Computed values

1. barium-doped tetragonal ZrO$_2$ (space group P42/nmc) with Ba on 3.12% of its cation sites and compensating vacancies on 1.56% of its O sites, clamped to the polar phase's (111) plane at +3% biaxial strain, in its own lowest orientation, one quasi-random Zr31BaO63 cell: r2SCAN+rVV10 (remark: this method missed its lab check; the tetragonal cell is distorted, and is tetragonal only on average; linear only in small fields) mean static k value at fixed strain 38.5, out-of-plane static dielectric constant (constant strain, fourfold axis ~55° from the surface normal) 27.1, minimum principal static dielectric constant (clamped, constant strain) 22.6, second-largest principal static permittivity at constant strain 29.9, largest principal static relative permittivity ε^S 62.9
2. an extra C atom in amorphous Ta36Si14N50, mean over cells, without zero-point energy: PBEsol on rescaled r2SCAN geometries (remark: not checked against measurements; the glass itself settled at a site, which makes this unsure; for H in metallic glasses such barriers are mostly above the measured ones; a learned potential made the glass) diffusion barrier 2.79 eV
3. step in which adsorbed CHCHCC(C)O and adsorbed O react to give adsorbed CCHCC(C)O and adsorbed OH on Ir(211): r2SCAN+rVV10//rev-vdW-DF2 (remark: not checked against measurements) reaction energy with each species adsorbed separately 0.16 eV
4. V_O defect in amorphous In-Zn oxide, In/Zn = 5/1: r²SCAN (remark: a learned potential made the glass; not checked against measurements; the RPA puts such levels lower in energy; some of its traps are shallow in r2SCAN, and may ionise in a larger cell) std. dev. over samples of the +2/0 transition energy level, most stable site for each charge 0.15 eV
5. a shorted capacitor of polar (Pca21) Hf0.5Zr0.5O2 (001) between Ti-ended TiN(111) electrodes, 8 cation planes thick, ordered alloy, rock-salt TiN strained to fit the film, abrupt single-domain model, polarization counted from cubic fluorite, with 1/6 O removed for each outermost cation at its top interface: LDA on r2SCAN+rVV10 geometries (remark: not checked against measurements; a band edge is near the Fermi level in r2SCAN+rVV10, so carriers may spill into the film) up-minus-down polarization difference in n-type SBH, averaged over both electrodes -0.06 eV
6. gaseous Sb(NMe2), name: (dimethylamido)antimony: ωB97X-D3(BJ) (remark: a ground state's spin is unsure) R_Sb–N 2.004 angstrom
7. (101) face of alpha-cristobalite SiO$_2$ carrying 4.9 hydroxyls per square nanometre as single silanols, Cl atom (in BCl2; bonded to B; one of 2 alike) of the adsorbed product of the step O-H* + BCl3 → O-BCl2* + HCl, coverage 0.61 per nm²: HSE06 ΔSCF on r2SCAN+rVV10 geometries (remark: its lab check passed, but had no case like this; the product may have lower forms) Cl 2p3/2 binding energy (referenced to the vacuum level of the adsorbate-free surface, calibrated to one measured line) 205.94 eV
8. 4H-SiC (space group P6$_3$mc), Ge replacing C, 4H polytype, hexagonal (h) C site, charge +1, 1 unpaired electron, no free-carrier scattering, 1e20 defects/cm³, averaged over directions: HSE06 (partly with r2SCAN force constants) + T-matrix and Boltzmann transport (remark: the same calculation in r2SCAN missed its lab check on dopants that give free carriers; the defect's scattering is probably a little low; leaves out scattering by the defect's spin or reorientation; rough, as its electronic state depends on the k-points; the force constants are rough) relative lowering of the 300 K lattice thermal conductivity 69 %, Δ(1/κ) at 300 K 4.8 m K/kW